{"formula": "schiavinatoite (BNbO4)", "xc": "r2SCAN", "electric field gradient Vzz at Nb [×10²¹ V/m²]": -2.34, "quadrupole asymmetry parameter for niobium": 0.00, "magnitude of the Nb quadrupole coupling constant [MHz]": 18.1, "highest Nb NQR frequency [MHz]": 3.01, "electric field gradient Vzz at B [×10²¹ V/m²]": -0.072, "quadrupole asymmetry parameter for boron": 0.00}